First-principles data

1. Ag₂Ca₅Ga in I4/mcm, No. 140: r²SCAN interband ε_2 at 0.5 eV 68, interband ε_2 at 0.75 eV 47, interband ε_2 at 1 eV 35, interband ε_2 at 1.25 eV 27, interband ε_2 at 1.5 eV 17, interband ε_2 at 2 eV 9.5
2. Ge₄LaPt₂Y in Immm, No. 71: r²SCAN N_5d(E_F) of La in states/(eV·La atom) 0.45, N_4f(E_F) of La in states/(eV·La atom) 0.097, N_4d(E_F) of Y in states/(eV·Y atom) 0.37, N_5d(E_F) of Pt in states/(eV·Pt atom) 0.16, N_4s(E_F) of Ge in states/(eV·Ge atom) 0.031, N_4p(E_F) of Ge in states/(eV·Ge atom) 0.23
3. Rb4CaU3S12 in Im-3m: r2SCAN+rVV10 energy spacing of the two uppermost valence bands 0.00 eV
4. V4O7 in P-1: r2SCAN+U opposite-spin valence band edge below the VBM 2.29 eV, width of the fully spin-polarized energy window above the CBM 1.06 eV
5. Hf₂Si₂W in P4/mbm, No. 127: r²SCAN elastic constant C11 353 GPa, elastic constant C12 140 GPa, elastic constant C13 118 GPa, elastic constant C33 281 GPa, elastic constant C44 154 GPa, elastic constant C66 130 GPa
6. AuBa₂In₇ in P-4m2, No. 115: r²SCAN interband ε_2 at 0.5 eV 58, interband ε_2 at 0.75 eV 26, interband ε_2 at 1 eV 20, interband ε_2 at 1.25 eV 22, interband ε_2 at 1.5 eV 28, interband ε_2 at 2 eV 21
7. Zr4MoZn3 in P4/mmm: r²SCAN principal component of the electric field gradient at the molybdenum site 8.43 ×10²¹ V/m², molybdenum electric field gradient (EFG) asymmetry parameter 0.00, magnitude of C_Q(Mo) 4.48 MHz, highest NQR transition frequency for Mo 1.34 MHz
8. Al₂Au₆Zn in Fmmm, No. 69: r²SCAN number of electrons in occupied 5d states per Au atom 9.7, occupied Au 5d band center relative to the Fermi level -5.18 eV, number of electrons in occupied 3d states per Zn atom 10, occupied Zn 3d band center relative to the Fermi level -8.10 eV, number of electrons in occupied 3p states per Al atom 2.6, occupied Al 3p band center relative to the Fermi level -4.91 eV
9. CrF₄Pb in I4/mcm, No. 140: r2SCAN+U Cr magnetic moment 3.06 μB
10. CoMoO₆Se in P2₁2₁2, No. 18: r2SCAN+U+rVV10 number of electrons in occupied 2p states per O atom 4.8, occupied O 2p band centre relative to the VBM -3.14 eV
11. AlCrNiRu in F-43m, No. 216: r²SCAN reflectance at a wavelength of 450 nm 55 %, reflectance at a wavelength of 550 nm 51 %, reflectance at a wavelength of 633 nm 53 %, reflectance at a wavelength of 650 nm 54 %
12. As₂Ba₂MnO₈ in P-1, No. 2: r2SCAN+U average spin moment per Mn atom including induced moments 5 μB
13. ε-diiron nitride: r²SCAN unscreened free-carrier plasma energy ħω_p 2.71 eV, energy of the lowest-lying plasmon 12.00 eV, solar absorptivity of the opaque material 46 %, luminous transmittance of a 10 nm thick film 26 %, mean imaginary part of the interband dielectric function from 800 to 2500 nm 34
14. C₁₄H₂₁NO₄ in P-1, No. 2: r2SCAN+rVV10 shifted to the HSE06 gap refractive index in the long-wavelength limit 1.74, electronic contribution to the dielectric constant 3.02, index of refraction n for 589 nm light 1.81, long-wavelength Δn 0.389, birefringence (λ = 589 nm) 0.517, Abbe number 12
15. Y2Co2In in Immm: r²SCAN reflectance at a wavelength of 450 nm 54 %, reflectance at a wavelength of 550 nm 52 %, reflectance at a wavelength of 633 nm 54 %, reflectance at a wavelength of 650 nm 55 %
16. Br₈CeNa₂Np in P-1, No. 2: r2SCAN+U Ce magnetic moment 1.01 μB, Np magnetic moment 3.74 μB
17. RuTa₈Ti₂ in C2/m, No. 12: r²SCAN Bader volume averaged over Ti sites 11.0 Å^3, Bader volume averaged over Ta sites 18.4 Å^3, Bader volume averaged over Ru sites 21.3 Å^3
18. Ni₈Pt in I4/mmm, No. 139: r²SCAN calculated VBM–CBM gap 0.00 eV
19. YZr2Ir2In3 in Amm2: r²SCAN calculated SOC-corrected band gap 0.00 eV
20. LiBiZnF6 in P-31c: r²SCAN principal component of the electric field gradient at the fluorine site 6.87 ×10²¹ V/m², fluorine electric field gradient (EFG) asymmetry parameter 0.62
21. AgBrF₈Rb₂ in Immm, No. 71: r²SCAN principal component of the electric field gradient at the bromine site -159 ×10²¹ V/m², bromine electric field gradient (EFG) asymmetry parameter 0.01, magnitude of C_Q(Br) 1187 MHz, highest NQR transition frequency for Br 594 MHz
22. Li2Nb(PO4)2 in Pnnm: HSE magnitude of the largest Nb magnetic moment within atomic spheres 0.49 μB
23. NiOs₃Sc₂ in R-3m, No. 166: r²SCAN density of states at the Fermi level 0.49 per eV per atom
24. CuPd₆Pt₅ in Cmmm, No. 65: r²SCAN shortest Pd–Pt bond length 2.68 angstrom, shortest Pd–Cu bond length 2.71 angstrom, minimum Pt–Pt interatomic distance 2.75 angstrom
25. As₃Ni₄PdY₂ in P-4m2, No. 115: r²SCAN average Y Bader charge 1.78 e, average Ni Bader charge -0.21 e, average Pd Bader charge -0.57 e, average As Bader charge -0.72 e
26. AsBaO₆Te in P312, No. 149: r²SCAN interband ε_2 at 3 eV 0.22, interband ε_2 at 5 eV 0.97
27. CrK₂O₃ in C2/c, No. 15: r2SCAN+U shifted to the HSE06 gap refractive index for 589 nm light polarised at an angle of 20° to the a-axis 1.75, refractive index n along [010] at λ = 589 nm 1.90, principal index of refraction at λ = 589 nm with vibration direction 27° from c 1.91
28. AcNRhSi in P4/nmm, No. 129: r²SCAN principal component of the electric field gradient at the nitrogen site -0.70 ×10²¹ V/m², nitrogen electric field gradient (EFG) asymmetry parameter 0.00, magnitude of C_Q(N) 0.348 MHz, highest NQR transition frequency for N 0.261 MHz
29. thulium in R-3m, No. 166: r²SCAN total magnetic moment μ_tot excluding 4f electrons 0.00 μB per formula unit
30. CrPd2Cu in P4/mmm: r²SCAN shortest Cr–Pd bond length 2.67 angstrom, shortest Pd–Cu bond length 2.67 angstrom
31. Cr₄IrV₅ in P4/mmm, No. 123: r²SCAN reflectance at a wavelength of 450 nm 59 %, reflectance at a wavelength of 550 nm 57 %, reflectance at a wavelength of 633 nm 56 %, reflectance at a wavelength of 650 nm 56 %
32. Ba₂IN₂ in C2/c, No. 15: r2SCAN+rVV10 density of states at the Fermi level 0.34 per eV per atom